Simulation summary

crystal & system & theory & remark & ¹⁷O quadrupolar coupling constant C_Q [MHz] \\
\hline
amorphous InGaZnO$_4$ with a low mass density of 5.24 g cm⁻³ & O atom (bonded to 1 In, 1 Ga and 1 Zn; 2.69 Å from the defect) at an O vacancy (charge 0; the missing O was bonded to 1 In, 1 Ga and 1 Zn; nearest metals In at 1.4 Å, Ga at 1.4 Å, Zn at 2.6 Å, Zn at 3.4 Å and Zn at 3.5 Å) & LAK on r²SCAN geometries & such values missed their lab check; a learned potential made the glass & 4.95 \\
a-In–Ga–Zn–O with cation ratio In:Ga:Zn = 2:1:1 & O atom (bonded to 1 In, 1 Ga and 1 Zn at 1.90 to 2.05 Å), quenched structure 3, no defects & r²SCAN with semicore states & such values missed their lab check; a learned potential made the glass & 5.74 \\